Calculated properties

L12 Ni3Ga by MACE-MPA-0 (machine-learned potential) => formation energy per atom -0.29 eV atom⁻¹
Al1 Ga1 In4 P6 (space group Cm, No. 8) by r²SCAN+D3(BJ) => formation energy per atom -0.43 eV atom⁻¹
Si5C7 (space group Cm) by r²SCAN => formation energy per atom 0.41 eV atom⁻¹
Co4 Fe5 V1 (space group P4/mmm, No. 123) by PET-OMat-S (machine-learned potential) => formation energy per atom -0.06 eV atom⁻¹